Crystal & Theory & Remark & Result \\
\hline
melt-quenched amorphous Ti$_{18.6}$Si$_{9.4}$Ta$_{4.6}$O$_{67.4}$ & r²SCAN+rVV10 & a learned potential made the glass & harmonic heat capacity (100 K) 0.212 J/(g K); harmonic heat capacity (150 K) 0.330 J/(g K); harmonic heat capacity (200 K) 0.425 J/(g K); harmonic heat capacity (250 K) 0.500 J/(g K); harmonic heat capacity (300 K) 0.558 J/(g K); harmonic heat capacity (400 K) 0.639 J/(g K) \\
amorphous Al88Ti12 oxide & r²SCAN+rVV10 & a learned potential made the glass & harmonic heat capacity (100 K) 0.216 J/(g K); harmonic heat capacity (150 K) 0.388 J/(g K); harmonic heat capacity (200 K) 0.540 J/(g K); harmonic heat capacity (250 K) 0.665 J/(g K); harmonic heat capacity (300 K) 0.763 J/(g K); harmonic heat capacity (400 K) 0.899 J/(g K) \\
glassy (SiO$_2$)$_{0.87}$(Y$_2$O$_3$)$_{0.102}$(B$_2$O$_3$)$_{0.028}$ & r²SCAN+rVV10 & a learned potential made the glass & harmonic heat capacity (100 K) 0.244 J/(g K); harmonic heat capacity (150 K) 0.375 J/(g K); harmonic heat capacity (200 K) 0.484 J/(g K); harmonic heat capacity (250 K) 0.575 J/(g K); harmonic heat capacity (300 K) 0.650 J/(g K); harmonic heat capacity (400 K) 0.764 J/(g K) \\
melt-quenched amorphous Ta$_{26.3}$Sc$_{3.2}$O$_{70.5}$ & r²SCAN+rVV10 & a learned potential made the glass & harmonic heat capacity (500 K) 0.364 J/(g K); harmonic heat capacity (600 K) 0.377 J/(g K) \\
amorphous Hf91Sc9 oxynitride with 7% N & r²SCAN+rVV10 & a learned potential made the glass & harmonic heat capacity (100 K) 0.116 J/(g K); harmonic heat capacity (150 K) 0.173 J/(g K); harmonic heat capacity (200 K) 0.219 J/(g K); harmonic heat capacity (250 K) 0.252 J/(g K); harmonic heat capacity (300 K) 0.277 J/(g K); harmonic heat capacity (400 K) 0.309 J/(g K) \\
melt-quenched amorphous Ge$_{24.2}$La$_{1.7}$Te$_{7.7}$O$_{66.4}$ & r²SCAN+rVV10 & a learned potential made the glass & harmonic heat capacity (500 K) 0.537 J/(g K); harmonic heat capacity (600 K) 0.559 J/(g K) \\
melt-quenched amorphous In$_{16.9}$Ga$_{13.6}$Zn$_{11.9}$O$_{57.6}$ & r²SCAN+rVV10 & a learned potential made the glass & harmonic heat capacity (500 K) 0.492 J/(g K); harmonic heat capacity (600 K) 0.507 J/(g K) \\
amorphous cobalt-niobium-zirconium (91 at.% Co, 7 at.% Nb and 2 at.% Zr) & r2SCAN & a learned potential made the glass & harmonic heat capacity (100 K) 0.227 J/(g K); harmonic heat capacity (150 K) 0.303 J/(g K); harmonic heat capacity (200 K) 0.341 J/(g K); harmonic heat capacity (250 K) 0.361 J/(g K); harmonic heat capacity (300 K) 0.373 J/(g K); harmonic heat capacity (400 K) 0.385 J/(g K) \\
melt-quenched amorphous germanium-tellurium-selenium (49 at.% Ge, 29 at.% Te and 22 at.% Se) & r²SCAN+rVV10 & a learned potential made the glass & harmonic heat capacity (500 K) 0.273 J/(g K); harmonic heat capacity (600 K) 0.275 J/(g K) \\
melt-quenched amorphous Zr$_{15.6}$Sc$_{10.1}$Ta$_{6.6}$Mg$_{2.4}$O$_{65.3}$ & r²SCAN+rVV10 & a learned potential made the glass & harmonic heat capacity (100 K) 0.170 J/(g K); harmonic heat capacity (150 K) 0.271 J/(g K); harmonic heat capacity (200 K) 0.350 J/(g K); harmonic heat capacity (250 K) 0.408 J/(g K); harmonic heat capacity (300 K) 0.450 J/(g K); harmonic heat capacity (400 K) 0.504 J/(g K) \\
melt-quenched amorphous Al$_{32}$La$_{8}$O$_{60}$ & r²SCAN+rVV10 & a learned potential made the glass & harmonic heat capacity (100 K) 0.201 J/(g K); harmonic heat capacity (150 K) 0.324 J/(g K); harmonic heat capacity (200 K) 0.428 J/(g K); harmonic heat capacity (250 K) 0.512 J/(g K); harmonic heat capacity (300 K) 0.578 J/(g K); harmonic heat capacity (400 K) 0.668 J/(g K) \\
melt-quenched amorphous gallium-germanium-tellurium-selenium (11 at.% Ga, 31 at.% Ge, 10 at.% Te and 48 at.% Se) & r²SCAN+rVV10 & a learned potential made the glass & harmonic heat capacity (100 K) 0.216 J/(g K); harmonic heat capacity (150 K) 0.257 J/(g K); harmonic heat capacity (200 K) 0.277 J/(g K); harmonic heat capacity (250 K) 0.287 J/(g K); harmonic heat capacity (300 K) 0.294 J/(g K); harmonic heat capacity (400 K) 0.300 J/(g K) \\
melt-quenched amorphous SiC$_{1.381}$ (mass density 2.608 g cm⁻³) & r²SCAN+rVV10 & a learned potential made the glass & harmonic heat capacity (100 K) 0.163 J/(g K); harmonic heat capacity (150 K) 0.337 J/(g K); harmonic heat capacity (200 K) 0.504 J/(g K); harmonic heat capacity (250 K) 0.649 J/(g K); harmonic heat capacity (300 K) 0.768 J/(g K); harmonic heat capacity (400 K) 0.940 J/(g K) \\
melt-quenched amorphous germanium-arsenic-antimony-tellurium (11 at.% Ge, 6 at.% As, 12 at.% Sb and 71 at.% Te) & r²SCAN+rVV10 & a learned potential made the glass & harmonic heat capacity (100 K) 0.175 J/(g K); harmonic heat capacity (150 K) 0.193 J/(g K); harmonic heat capacity (200 K) 0.201 J/(g K); harmonic heat capacity (250 K) 0.205 J/(g K); harmonic heat capacity (300 K) 0.207 J/(g K); harmonic heat capacity (400 K) 0.209 J/(g K) \\
melt-quenched amorphous Si$_{23}$La$_{12.8}$Al$_{1.9}$O$_{50.4}$N$_{11.8}$ & r²SCAN+rVV10 & a learned potential made the glass & harmonic heat capacity (100 K) 0.194 J/(g K); harmonic heat capacity (150 K) 0.288 J/(g K); harmonic heat capacity (200 K) 0.364 J/(g K); harmonic heat capacity (250 K) 0.426 J/(g K); harmonic heat capacity (300 K) 0.476 J/(g K); harmonic heat capacity (400 K) 0.550 J/(g K) \\
melt-quenched amorphous Zr$_{17.4}$Bi$_{8.7}$Ti$_{8.7}$O$_{65.2}$ & r²SCAN+rVV10 & a learned potential made the glass & harmonic heat capacity (500 K) 0.462 J/(g K); harmonic heat capacity (600 K) 0.477 J/(g K) \\
amorphous Al60La24Ca16 oxide & r²SCAN+rVV10 & a learned potential made the glass & harmonic heat capacity (100 K) 0.218 J/(g K); harmonic heat capacity (150 K) 0.332 J/(g K); harmonic heat capacity (200 K) 0.423 J/(g K); harmonic heat capacity (250 K) 0.494 J/(g K); harmonic heat capacity (300 K) 0.549 J/(g K); harmonic heat capacity (400 K) 0.622 J/(g K) \\
melt-quenched amorphous Si$_{22.7}$Al$_{12.8}$O$_{64.5}$ & r²SCAN+rVV10 & a learned potential made the glass & harmonic heat capacity (500 K) 0.985 J/(g K); harmonic heat capacity (600 K) 1.05 J/(g K) \\
melt-quenched amorphous Zr$_{19.3}$Ta$_{7.4}$Ge$_{5.5}$O$_{67.9}$ & r²SCAN+rVV10 & a learned potential made the glass & harmonic heat capacity (500 K) 0.482 J/(g K); harmonic heat capacity (600 K) 0.499 J/(g K) \\
melt-quenched amorphous Si$_{25.2}$La$_{9.8}$O$_{65}$ & r²SCAN+rVV10 & a learned potential made the glass & harmonic heat capacity (100 K) 0.216 J/(g K); harmonic heat capacity (150 K) 0.318 J/(g K); harmonic heat capacity (200 K) 0.400 J/(g K); harmonic heat capacity (250 K) 0.466 J/(g K); harmonic heat capacity (300 K) 0.521 J/(g K); harmonic heat capacity (400 K) 0.602 J/(g K) \\
melt-quenched amorphous Hf$_{38.5}$O$_{30.8}$N$_{30.8}$ & r²SCAN+rVV10 & a learned potential made the glass & harmonic heat capacity (100 K) 0.108 J/(g K); harmonic heat capacity (150 K) 0.155 J/(g K); harmonic heat capacity (200 K) 0.192 J/(g K); harmonic heat capacity (250 K) 0.221 J/(g K); harmonic heat capacity (300 K) 0.242 J/(g K); harmonic heat capacity (400 K) 0.270 J/(g K) \\
melt-quenched amorphous Si$_{24.5}$B$_{13.2}$O$_{49.2}$N$_{13.1}$ & r²SCAN+rVV10 & a learned potential made the glass; the cells have voids & harmonic heat capacity (100 K) 0.258 J/(g K); harmonic heat capacity (150 K) 0.411 J/(g K); harmonic heat capacity (200 K) 0.546 J/(g K); harmonic heat capacity (250 K) 0.664 J/(g K); harmonic heat capacity (300 K) 0.765 J/(g K); harmonic heat capacity (400 K) 0.925 J/(g K) \\
melt-quenched amorphous Si$_{29.6}$Ti$_{2.4}$Al$_{1.7}$O$_{66.4}$ & r²SCAN+rVV10 & a learned potential made the glass & harmonic heat capacity (100 K) 0.262 J/(g K); harmonic heat capacity (150 K) 0.411 J/(g K); harmonic heat capacity (200 K) 0.536 J/(g K); harmonic heat capacity (250 K) 0.641 J/(g K); harmonic heat capacity (300 K) 0.730 J/(g K); harmonic heat capacity (400 K) 0.865 J/(g K) \\
melt-quenched amorphous La$_{33.6}$Al$_{6.4}$O$_{60}$ & r²SCAN+rVV10 & a learned potential made the glass & harmonic heat capacity (500 K) 0.398 J/(g K); harmonic heat capacity (600 K) 0.407 J/(g K) \\
amorphous Ta60Zr32Ba8 oxide & r²SCAN+rVV10 & a learned potential made the glass & harmonic heat capacity (500 K) 0.387 J/(g K); harmonic heat capacity (600 K) 0.400 J/(g K) \\
amorphous tantalum-cobalt-tungsten (76 at.% Ta, 13 at.% Co and 11 at.% W) & r2SCAN & a learned potential made the glass & harmonic heat capacity (500 K) 0.149 J/(g K); harmonic heat capacity (600 K) 0.150 J/(g K) \\
amorphous C67Si33 at 2.208 g/cm³ & r²SCAN+rVV10 & a learned potential made the glass & harmonic heat capacity (100 K) 0.205 J/(g K); harmonic heat capacity (150 K) 0.379 J/(g K); harmonic heat capacity (200 K) 0.538 J/(g K); harmonic heat capacity (250 K) 0.675 J/(g K); harmonic heat capacity (300 K) 0.789 J/(g K); harmonic heat capacity (400 K) 0.961 J/(g K) \\
amorphous In16Se73S11 & r²SCAN+rVV10 & a learned potential made the glass & harmonic heat capacity (100 K) 0.224 J/(g K); harmonic heat capacity (150 K) 0.263 J/(g K); harmonic heat capacity (200 K) 0.282 J/(g K); harmonic heat capacity (250 K) 0.292 J/(g K); harmonic heat capacity (300 K) 0.298 J/(g K); harmonic heat capacity (400 K) 0.305 J/(g K) \\
melt-quenched amorphous Zn$_{19.3}$In$_{13.2}$Ga$_{11.4}$O$_{56.1}$ & r²SCAN+rVV10 & a learned potential made the glass & harmonic heat capacity (100 K) 0.201 J/(g K); harmonic heat capacity (150 K) 0.289 J/(g K); harmonic heat capacity (200 K) 0.356 J/(g K); harmonic heat capacity (250 K) 0.405 J/(g K); harmonic heat capacity (300 K) 0.439 J/(g K); harmonic heat capacity (400 K) 0.483 J/(g K) \\
melt-quenched amorphous Al$_{34}$La$_{6}$O$_{60}$ & r²SCAN+rVV10 & a learned potential made the glass & harmonic heat capacity (100 K) 0.205 J/(g K); harmonic heat capacity (150 K) 0.337 J/(g K); harmonic heat capacity (200 K) 0.451 J/(g K); harmonic heat capacity (250 K) 0.544 J/(g K); harmonic heat capacity (300 K) 0.617 J/(g K); harmonic heat capacity (400 K) 0.717 J/(g K) \\
amorphous B60H34Si6 at 1.976 g/cm³ & r²SCAN+rVV10 & a learned potential made the glass & harmonic heat capacity (100 K) 0.203 J/(g K); harmonic heat capacity (150 K) 0.415 J/(g K); harmonic heat capacity (200 K) 0.669 J/(g K); harmonic heat capacity (250 K) 0.932 J/(g K); harmonic heat capacity (300 K) 1.18 J/(g K); harmonic heat capacity (400 K) 1.57 J/(g K) \\
melt-quenched amorphous SiC$_{0.45}$N$_{0.217}$ (mass density 2.200 g cm⁻³) & r²SCAN+rVV10 & a learned potential made the glass & harmonic heat capacity (500 K) 0.957 J/(g K); harmonic heat capacity (600 K) 1.00 J/(g K) \\